Calculated properties

formula & symmetry & case & method & remark & apparent charge-carrier density from the modulus of the mean Hall constant at 295 K [×10²² cm⁻³] & Hall mobility μH at 295 K per nanometer of mean free path [cm²/(V s)] \\
\hline
Nb4CoP & P4/mcc, #124 & r2SCAN structure & HSE06 + Boltzmann transport with a constant mean free path & the same calculation in r2SCAN missed its lab check; the mean Hall coefficient's sign depends on the scattering that is assumed & 1.34 & 1.29 \\
HfRhGe & P-62m, #189 & r2SCAN structure & PBEsol + Boltzmann transport with a constant mean free path & the same calculation in r2SCAN missed its lab check & 2.69 & 1.29 \\
Ba2Pd5Ge4 & Cmce, #64 & r2SCAN structure, axes c < a < b & r2SCAN+SOC + Boltzmann transport with a constant mean free path & the same calculation in r2SCAN missed its lab check; so anisotropic that a polycrystal's value can lie far from the mean & 3.22 & 0.651 \\
CaCu4Al8 & I4/mmm, #139 & r2SCAN structure & r2SCAN + Boltzmann transport with a constant mean free path & this method missed its lab check; the bands' parts of the mean Hall coefficient nearly cancel, so unequal scattering could change even its sign & 1.67 & 1.99 \\
Lu3Ru & Pnma & r2SCAN structure, axes c < a < b & r2SCAN+SOC + Boltzmann transport with a constant mean free path & the same calculation in r2SCAN missed its lab check & 0.626 & 2.39 \\
Li2AgGe & R-3m, #166 & r2SCAN structure & r2SCAN + Boltzmann transport with a constant mean free path & this method missed its lab check; so anisotropic that a polycrystal's value can lie far from the mean & 1.46 & 1.87 \\
YPdGa & Pnma, #62 & r2SCAN structure, axes b < a < c & PBEsol + Boltzmann transport with a constant mean free path & the same calculation in r2SCAN missed its lab check & 5.81 & 0.703 \\
RuSb & Pnma & r2SCAN structure, axes b < a < c & r2SCAN+SOC + Boltzmann transport with a constant mean free path & the same calculation in r2SCAN missed its lab check & 4.08 & 1.21 \\